Computed values

Crystal; Space group; Theory; Result; measured
BaGdCuO2(BO3); P4bm, no. 100; r2SCAN+U; "largest local spin moment inside an integration sphere 6.90 μB; mean spin-splitting energy over the uppermost 1 eV of the occupied bands 0.017 eV; avg. spin splitting (CBM to CBM + 1 eV) 0.009 eV; relative energy of the lowest-lying non-altermagnetic spin structure (lowest altermagnet taken as zero) 0.0 meV per magnetic atom"; -
CuMn(PO4)2; P1, no. 1; r2SCAN+U; largest local spin moment inside an integration sphere 2.58 μB; -
strontium copper neptunium sulfide (Sr2Cu2NpS5); C2/m, no. 12; r²SCAN; largest local spin moment inside an integration sphere 3.00 μB; -
SrPdIrO6; P-31c; r²SCAN; largest local spin moment inside an integration sphere 1.06 μB; -
zinc manganese selenide (Zn4MnSe5); I-4, no. 82; r2SCAN+rVV10; largest local spin moment inside an integration sphere 4.27 μB; -
LiAgCo2F8; Cmmm; r2SCAN+U; largest local spin moment inside an integration sphere 3.01 μB; -
Zr6CrTe2; P-62m; r²SCAN; largest local spin moment inside an integration sphere 2.65 μB; -
Mg-Cr-Ga compound Mg2CrGa3; Cmcm, no. 63; r²SCAN; largest local spin moment inside an integration sphere 2.93 μB; -
Mn-Cu-Zn compound Mn2CuZn9; P-1, no. 2; r²SCAN; largest local spin moment inside an integration sphere 3.55 μB; -
Na5CoO2Se; P4/mmm; r²SCAN; largest local spin moment inside an integration sphere 1.69 μB; -
TlAc2PuO8; P2/m; r²SCAN; largest local spin moment inside an integration sphere 1.16 μB; -
cerium nickel boride (Ce2Ni5B4); C2/m, no. 12; r²SCAN; largest local spin moment inside an integration sphere 0.64 μB; -
La-Co compound LaCo2; P6/mmm, no. 191; r²SCAN; largest local spin moment inside an integration sphere 1.71 μB; -
GdZnSn2; P4/nmm; r²SCAN; largest local spin moment inside an integration sphere 7.16 μB; -
vanadium sulfide (V7S12); C2/m, no. 12; r2SCAN+rVV10; largest local spin moment inside an integration sphere 1.68 μB; -
potassium cadmium nickel fluoride (K2CdNiF6); Fm-3m, no. 225; r2SCAN+U; largest local spin moment inside an integration sphere 1.74 μB; -
Cr-Ni-Pt compound CrNi2Pt; I-4m2, no. 119; r²SCAN; largest local spin moment inside an integration sphere 2.66 μB; -
Sr3MnSb2O9; P-3m1, no. 164; r2SCAN+U; largest local spin moment inside an integration sphere 4.11 μB; -
CrPd6Te2; I4mm; r²SCAN; largest local spin moment inside an integration sphere 3.44 μB; -
manganese rhodium vanadium oxide (MnRhVO6); P-31c, no. 163; r2SCAN+U; "largest local spin moment inside an integration sphere 2.60 μB; relative energy of the lowest-lying non-altermagnetic spin structure (lowest altermagnet taken as zero) -3.7 meV per magnetic atom"; -
Zr3CoIn; C2/m; r²SCAN; largest local spin moment inside an integration sphere 1.01 μB; -
barium manganese chloride (BaMnCl4); I41/amd, no. 141; r2SCAN+U+rVV10; largest local spin moment inside an integration sphere 4.33 μB; -
bismuth ferrite; R-3c, no. 167; r2SCAN+U; "largest local spin moment inside an integration sphere 3.94 μB; mean spin-splitting energy over the uppermost 1 eV of the occupied bands 0.069 eV; avg. spin splitting (CBM to CBM + 1 eV) 0.016 eV; relative energy of the lowest-lying non-altermagnetic spin structure (lowest altermagnet taken as zero) 63 meV per magnetic atom"; BiFeO3 (R3c): ordered moment 3.8 μB (for Fe, approximate)
La6Ti3S14; P3; r²SCAN; largest local spin moment inside an integration sphere 1.14 μB; -